Simulation summary

r²SCAN run on Sc2TeSe (space group P6_3/mmc) finished: E_f = -1.63 eV per atom
HSE run on GaNbF6 (space group P312), molybdenum dopant on a niobium site, 1 out of 6 (remark: doubtful: it includes the strain energy of another functional's geometry) finished: substitution energy E_sub = 4.51 eV
PET-OMat-S (machine-learned potential) run on NiAgIn2 (space group Imm2) (remark: without LO-TO splitting) finished: highest-frequency Γ mode without LO–TO splitting = 215 cm-1
SCAN+rVV10 run on ZnMgSiGeP4 (space group I-4) finished: calculated bandgap energy = 1.57 eV
HSE run on (010)-oriented In5Rh6La surface (space group Cmmm), 20.4 Å thick film finished: calculated bandgap energy = 0.00 eV
r2SCAN+D3(BJ)+SOC run on Nb2ScSi2 (space group P4/mbm), neutral antisite niobium on the scandium sublattice, pure-element reservoirs, 30-atom supercell finished: E_form = 0.15 eV
rev-vdW-DF2 run on InNb4C2P (space group P-6m2), sulfur dopant on a phosphorus site, 1 out of 4 finished: DOS near EF (about ±0.4 eV) = 0.423 states/eV per atom
GGA-PBEsol run on Mn3B2 (space group P4/mbm) finished: total magnetic moment per atom = 0.75 Bohr magnetons per atom